crystal & space group & case & functional & remark & result \\
\hline
rutile GeO$_{2}$ & - & As$_{\mathrm{Ge}}$–As$_{\mathrm{Ge}}$ complex & PBE0 & - & E$_{b}$ for (As$_{\mathrm{Ge}}$-As$_{\mathrm{Ge}}$)[2+] formed from As$_{\mathrm{Ge}}$[1+] + As$_{\mathrm{Ge}}$[1+] (isolated defects minus complex) -0.33 eV; E$_{b}$ for (As$_{\mathrm{Ge}}$-As$_{\mathrm{Ge}}$)[0] formed from As$_{\mathrm{Ge}}$[1-] + As$_{\mathrm{Ge}}$[1+] (isolated defects minus complex) 0.65 eV \\
c-Si & - & Te$_{\mathrm{Si}}$–N$_{\mathrm{i}}$ complex & HSE06 & - & E$_{b}$ for (Te$_{\mathrm{Si}}$-N$_{\mathrm{i}}$)[1+] formed from Te$_{\mathrm{Si}}$[1+] + N$_{\mathrm{i}}$[0] (isolated defects minus complex) 1.68 eV \\
α-quartz SiO2 & P3221 & Hf on Si's site next to interstitial Cu & r2SCAN & the host may rearrange around Hf_Si–Cu_i(-1); the host may rearrange around Cu_i(-1) & E$_{b}$ for (Hf$_{\mathrm{Si}}$-Cu$_{\mathrm{i}}$)[1-] formed from Hf$_{\mathrm{Si}}$[0] + Cu$_{\mathrm{i}}$[1-] (isolated defects minus complex) 1.04 eV \\
HfO2 & Pca21 & vacancy of Hf next to a vacancy of O & HSE06 & v_Hf–v_O(-6) may not be converged; v_Hf(-4) may not be converged; v_Hf can rearrange into a lower defect & E$_{b}$ for (V$_{\mathrm{Hf}}$-V$_{\mathrm{O}}$)[6-] formed from V$_{\mathrm{Hf}}$[4-] + V$_{\mathrm{O}}$[2-] (isolated defects minus complex) -0.47 eV \\